First-principles data

Hf$_{2}$PSe(11-20) slab (R3m, rhombohedral), 7.2 Å thick by r2SCAN+rVV10 -> density of states within about 0.2 eV of the Fermi level 0.508 states/eV per atom
lithium ozonide (LiO$_{3}$) (Imm2, orthorhombic), (100) facet, 8.2 Å thick by r2SCAN -> density of states within about 0.2 eV of the Fermi level 0.405 states/eV per atom
HfZr$_{3}$NbN$_{5}$ (Imm2, orthorhombic) by PBEsol -> density of states within about 0.2 eV of the Fermi level 0.352 states/eV per atom
Ca$_{2}$Pd$_{4}$InSn(10-10) slab (P-3m1, trigonal), 7.9 Å thick by HSE06 (remark: doubtful) -> density of states within about 0.2 eV of the Fermi level 0.399 states/eV per atom
TiAl (Pmma), (010) surface, 13.5 Å film by PBEsol -> density of states within about 0.2 eV of the Fermi level 1.090 states/eV per atom
SrAg$_{2}$Zn(11-20) slab (R3m, rhombohedral), 6.8 Å thick by PBEsol (remark: doubtful: the cells may differ in a second way, such as a distortion that only some of them made, so their differences needn't come from the stated change) -> density of states within about 0.2 eV of the Fermi level 0.502 states/eV per atom
TiHg, film, in (101) orientation,, ~14 Å thick, outermost Hg replaced by Ag by HSE06 -> density of states within about 0.2 eV of the Fermi level 0.417 states/eV per atom, spin polarisation near the Fermi level 17.68 %, largest spin moment on one atom 1.676 μB
Sc$_{3}$ZnAl$_{2}$(101) slab (P4/mmm, tetragonal), 12.5 Å thick by N12 -> density of states within about 0.2 eV of the Fermi level 0.890 states/eV per atom
Ni$_{3}$Si$_{4}$ (R-3m, rhombohedral) by r2SCAN -> density of states within about 0.2 eV of the Fermi level 0.299 states/eV per atom
Pd$_{5}$Ni$_{4}$(010) slab (Immm, orthorhombic), 8.0 Å thick by PBEsol -> density of states within about 0.2 eV of the Fermi level 1.744 states/eV per atom, spin polarisation near the Fermi level -73.48 %, largest spin moment on one atom 0.949 μB
SnSiGe$_{2}$ (P-3m1, trigonal) by r2SCAN+SOC -> density of states within about 0.2 eV of the Fermi level 0.024 states/eV per atom
Ag$_{3}$In (I4/mmm, tetragonal) by PBEsol -> density of states within about 0.2 eV of the Fermi level 0.316 states/eV per atom, mean Fermi velocity 11.63 10⁵ m/s
rhombohedral dysprosium oxyfluoride by PBEsol+SOC -> density of states within about 0.2 eV of the Fermi level 2.339 states/eV per atom, largest spin moment on one atom 4.754 μB, largest orbital moment on one atom, in size 2.636 μB
Ru$_{2}$CoNi$_{3}$(11-20) slab (P3m1, trigonal), 7.8 Å thick by PBEsol -> density of states within about 0.2 eV of the Fermi level 1.586 states/eV per atom, spin polarisation near the Fermi level -45.95 %, largest spin moment on one atom 1.833 μB
Ca$_{2}$LaCu(110) slab (P4mm, tetragonal), 5.1 Å thick by PBEsol -> density of states within about 0.2 eV of the Fermi level 0.991 states/eV per atom
PtAu$_{3}$ (Pmmm, orthorhombic) by TM -> density of states within about 0.2 eV of the Fermi level 0.380 states/eV per atom, mean Fermi velocity 7.703 10⁵ m/s
MgPd$_{2}$(001) slab (Pnma, orthorhombic), 16.2 Å thick by HSE06 -> density of states within about 0.2 eV of the Fermi level 0.204 states/eV per atom
LaYP$_{2}$(11-20) slab (R-3m, rhombohedral), 10.2 Å thick by r2SCAN+SOC -> density of states within about 0.2 eV of the Fermi level 0.242 states/eV per atom
Ti$_{4}$Pt$_{5}$Zn(101) slab (P4/mmm, tetragonal), 11.1 Å thick by HSE06 -> density of states within about 0.2 eV of the Fermi level 0.437 states/eV per atom
ZrRh8Sb2 (Immm), (001) surface, 18.2 Å film by HSEsol -> density of states within about 0.2 eV of the Fermi level 0.639 states/eV per atom
Ta4Mo3 (R3m), (11-20) surface, 9.1 Å film by PBEsol -> density of states within about 0.2 eV of the Fermi level 0.868 states/eV per atom
LaIrSn$_{3}$(100) slab (I4mm, tetragonal), 9.5 Å thick by optB88-vdW (remark: doubtful) -> density of states within about 0.2 eV of the Fermi level 0.462 states/eV per atom
Nb$_{2}$MoGa$_{2}$(100) slab (P4/mbm, tetragonal), 6.7 Å thick by r2SCAN -> density of states within about 0.2 eV of the Fermi level 0.825 states/eV per atom
V$_{2}$In(110) slab (I4/mmm, tetragonal), 11.2 Å thick by optB88-vdW -> density of states within about 0.2 eV of the Fermi level 1.073 states/eV per atom